First-principles data

Calculations on a neutral silver interstitial (Ag_{i}) in scandium silver germanide (Sc3Ag4Ge2) (P31m) (calculated in a cell of 27 atoms) with HSEsol yield a N(E) within ~0.4 eV of E_F of 0.304 states/eV per atom.

With hybrid DFT (HSE06), we obtain for substitutional indium on the bismuth site (In_{Bi}) (site 2 of 3) in Bi3Te2Se (P-3m1) (1 out of 18) a calculated energy separation between the highest filled and lowest empty states of 0.000 eV.

With hybrid DFT (HSE06), we obtain for a neutral molybdenum-on-tungsten antisite defect (Mo_{W}) (next to 6 Se) in ordered W0.75Mo0.25Se1.5Te0.5 (Imm2) (calculated in a cell of 24 atoms) a calculated maximum bandgap in the neighbourhood of the Fermi energy of 1.065 eV and a calculated energy separation between the highest filled and lowest empty states of 1.065 eV.

Calculations on N substituting for O in Y2Sc6O (Fm-3m) (1 in 4) with hybrid DFT (HSE06) (remark: doubtful: it includes the strain energy of another functional's geometry) yield a substitution energy of 2.2 eV.

With DFT (r2SCAN), we obtain for substitutional niobium on the neptunium site (Nb_{Np}) in rock salt neptunium monophosphide (1 out of 16) a N(E) within ~0.4 eV of E_F of 1.107 states/eV per atom, a DOS spin polarization near E_F of 66.38 %, a net spin magnetic moment per cell of 54.07 Bohr magnetons and a maximum spin magnetic moment on a single atom of 3.505 Bohr magnetons.

Calculations on intermetallic Sr2CaAg3 (P-3m1) with DFT (PBEsol) yield an atomic volume of 27 Å3/atom.

With DFT (r2SCAN), we obtain for a neutral Se vacancy (next to 1 Ac, 2 Bi and 3 Na) in Na2AcBiSe4 (P2/m) (32-atom cell, from the pure elements) a formation energy of 2.8 eV.

With DFT (r2SCAN), we obtain for ordered Ba0.5Sr0.5Au2AlSn (Imma) (remark: doubtful: the k-mesh, or the interpolation on it, may be too coarse) an a-axis length of 6.552 Å, a unit-cell edge length b of 6.568 Å and a c lattice constant of 22.08 Å.

With DFT (r2SCAN), we obtain for intermetallic Fe3Ni8 (C2/m) a calculated band gap of 0.0 eV.

With DFT (r2SCAN), we obtain for substitutional nitrogen on the oxygen site (N_{O}) (site 4 of 6) in rubidium manganese oxide (RbMnO2) (P-1) (1 out of 12) (remark: not the ground state) an a-axis length of 6.563 Å, a unit-cell edge length b of 7.719 Å, a c lattice constant of 8.490 Å, a mean distance between the dopant and its 2 nearest neighbours of 1.902 Å and a relative change in mean atomic volume of -0.204 %.

With TASK, we obtain for a neutral mercury-on-sulfur antisite defect (Hg_{S}) (site 5 of 6) in cadmium mercury zinc sulfide (Cd4HgZnS6) (P3m1) (calculated in a cell of 36 atoms) (remark: doubtful: the moment doesn't fit the electron count, so bands are partly filled on this k-mesh) a net spin magnetic moment per cell of 1.876 Bohr magnetons and a maximum spin magnetic moment on a single atom of 0.181 Bohr magnetons.

Calculations on a sheet of LiZnCl3 (Cmc21) (3 layers) with vdW-DF3-opt2 yield a calculated smallest direct gap of 4.311 eV.